Calculated properties

1. Si (Fd-3m), substitutional Sb on the Si site at the 90° Shockley partial dislocation, Burgers vector 1/6⟨112⟩, line along ⟨110⟩, glide plane (111), core structure: glide set, with the double-period reconstruction, one defect per 15.4 Å of line: r2SCAN (remark: this method missed its lab check) binding energy to the dislocation (positive if they attract, charge +1) 0.30 eV